Computed values

* Ca5Bi2O2 [P4/mmm]: SevenNet-0 (machine-learned potential) shear modulus (Hill average) 23.34 GPa, Young's modulus (Hill average) 60.35 GPa, elastic constant C11 71.13 GPa, elastic constant C12 48.41 GPa, elastic constant C13 29.97 GPa, elastic constant C33 78.64 GPa
* Sc4NiAu2Ga [R-3m]: r²SCAN elastic constant C33 182.4 GPa, elastic constant C44 37.10 GPa, Poisson's ratio (Hill average) 0.338, longitudinal speed of sound in a polycrystal 4.493 km/s, transverse speed of sound in a polycrystal 2.225 km/s, elastic Debye temperature 281.7 K
* Al2SbAsS6Se2 [P1]: PET-MAD-S 1.6 (machine-learned potential) shear modulus (Hill average) 13.34 GPa, Young's modulus (Hill average) 33.00 GPa, Poisson's ratio (Hill average) 0.236, longitudinal speed of sound in a polycrystal 3.500 km/s, transverse speed of sound in a polycrystal 2.056 km/s, elastic Debye temperature 228.0 K
* MgSc3Se [Cmmm]: LAK density of states within about 0.2 eV of the Fermi level 0.704 states/eV per atom
* Y2CoPt [P4/mmm], on the lattice of Y2CoNi: HSE transverse speed of sound in a polycrystal 2.399 km/s, elastic Debye temperature 291.8 K
* Mn2RuGa3 [P4/mmm]: MS-PBEl magnetic moment 0.00 μB per atom
* Ag4PdCu3 [C2/m]: r²SCAN volume 15.0 Å³ per atom
* cadmium metavanadate [Amm2]: r²SCAN (remark: doubtful) hole mass (harmonic mean over directions) 2.059 m_e